1. the reaction CH3C(CH2)C(CH2)(CH3)O* + O* → CH3C(CH)C(CH2)(CH3)O* + OH* on Ru(0001): RPBE//rev-vdW-DF2 activation barrier from the separately adsorbed reactants 1.56 eV
2. the reaction Rh(EtCp)(CO)2* + O* → Rh(cyclo[C(CHCH3)CHCHCHCH])(CO)2* + OH* on Rh(111): RPBE//rev-vdW-DF2 (remark: the barrier may be too low, as DFT didn't follow the whole path) activation barrier from the separately adsorbed reactants 1.02 eV
3. reaction Ir(hfac)(CO)2* + H* → Ir(CO)2* + Hhfac* on Ir(111), Hhfac: hexafluoroacetylacetone (enol), hfac: hexafluoroacetylacetonate: r²SCAN+rVV10//rev-vdW-DF2 (remark: the same calculation in rev-vdW-DF2 missed its lab check; the saddle is only one stage's, and another may be higher; DFT didn't follow the whole path) activation barrier from the separately adsorbed reactants 1.12 eV
4. step in which adsorbed CH3NCH2 and adsorbed O react to give adsorbed CH3NCH and adsorbed OH on Mo(110): r²SCAN+rVV10//rev-vdW-DF2 (remark: the same calculation in rev-vdW-DF2 missed its lab check; a lower path, on which other bonds change too, may exist) activation barrier from the separately adsorbed reactants 1.56 eV